PET-OMat-S (machine-learned potential) gives Ag2Cu3Zn (P4/mmm) (remark: without LO-TO splitting) an ω_max(Γ) of 204 cm^-1.

DFT (r2SCAN) gives SnCuAs₂ (I-42d, No. 122) (remark: without LO-TO splitting) an ω_max(Γ) of 234 cm^-1.

r²SCAN+D3(BJ) predicts that AuPS₂ (Cm, No. 8) (remark: without LO-TO splitting) has an ω_max(Γ) of 677 cm^-1.

DFT-PBEsol gives Al₄PAs₃ (Pmm2, No. 25) (remark: without LO-TO splitting) an ω_max(Γ) of 413 cm^-1.